Calculated properties

When the reaction CH4* → CH3* + H* on Hf/N-terminated HfN(100) is calculated with optB88-vdW//rev-vdW-DF2 (remark: the same calculation in rev-vdW-DF2 missed its lab check), the transition-state energy referenced to the vapour-phase reactant is 1.06 eV.
We ran rev-vdW-DF2 with HSE06 band edges on C on O's site in rutile GeO2 (space group P42/mnm) (with the pure elements as reservoirs) (remark: not checked against measurements) and found that its formation energy with the Fermi level at midgap is 7.42 eV and its stable charge state q at midgap E_F is 0.00 e.
We ran TASK on V_O + 2 H near the a-HfO2/a-InGa3Zn2O8 interface (0.1 Å from interface 2 on the amorphous HfO2 side) (remark: one site in one model; one charge is only metastable; the passivant doesn't stay bonded at the defect; includes a wider rearrangement of the stack; the same calculation in HSE06 missed its lab check) and found that its thermodynamic transition level ε(+4/+3) relative to the valence band maximum of amorphous InGa3Zn2O8 is 3.89 eV.
When an O atom (bonded to 2 In and 1 Ga; 1.62 Å from the defect) at interstitial H (charge -1; as a hydroxyl; nearest metals Ga at 2.5 Å, Ga at 2.6 Å, Ga at 2.6 Å, In at 2.9 Å and In at 2.9 Å) in amorphous indium gallium zinc oxide with an atomic ratio of In:Ga:Zn = 2:3:1 is calculated with r²SCAN (remark: not checked against measurements; a learned potential made the glass; it may ionize in a larger cell; metals trap two of the electrons, and in HSE06 such forms are almost never as stable as charge +1; without the cell's charged background, about 0.2 eV higher per unit of positive charge; with the core hole its sign may differ), the initial-state O 1s core-level binding energy shift relative to the O average in the defect-free film is 0.03 eV and the initial-state chemical shift of the O 1s XPS binding energy from the same atom's defect-free value is 0.18 eV.
When the reaction CH3NCCH2* → CH3NCCH* + H* on Sc/Si-terminated ScSi(010) (axes c < a < b) is calculated with r2SCAN+rVV10//rev-vdW-DF2 (remark: not checked against measurements), the surface reaction energy ΔE, each adsorbate in its own cell is -0.17 eV.
We ran ωB97M-V//ωB97X-D3(BJ) on gaseous FeCl2(CO)4 (name: tetracarbonyldichloroiron) and found that its Fe 3d contribution to the orbital from which the electron is removed in vertical ionisation is 75 %, its Cl 3p contribution to the orbital from which the electron is removed in vertical ionisation is 22 % and its r_rms (ionized orbital, vertical ionization) is 1.4 angstrom.
We ran transition-state theory on optB88-vdW//r2SCAN+rVV10 on the reaction [C5H4N]* + Ru(tmm)(CO)3 → [C5H4N]Ru(tmm)(CO)2* + CO (Ru(tmm)(CO)3 = tricarbonyl(trimethylenemethane)ruthenium) at a full inhibitor layer of pyridine (bound by pyridine → C5H4N* + ½ H2; 4.7 per nm²), less one molecule per cell, on clean tungsten (110) surface (supercell area 1.48 nm², p_gas = 10 Pa) (remark: not checked against measurements; a structure isn't fully relaxed; an upper limit; from a constrained structure, not a true saddle; the final products' energy is unknown; the true top may be higher; with estimated vibrations) and found that its log10 of the net turnover frequency in s⁻¹ at 150 °C, neglecting competing reactions is -8.9, its log10 of the net turnover frequency in s⁻¹ at 250 °C, neglecting competing reactions is -7.9 and its log10 of the net turnover frequency in s⁻¹ at 350 °C, neglecting competing reactions is -7.1.
We ran RPBE//rev-vdW-DF2 on the (10-11) Pd2Si surface (space group P-62m, No. 189) (outer planes as cut: Pd/Pd/Pd/Pd at depths of 0.0/0.5/0.8/1.1 Å) (remark: not checked against measurements) and found that its γ_surf (at mid-range chemical potentials) is 1.6 J/m^2.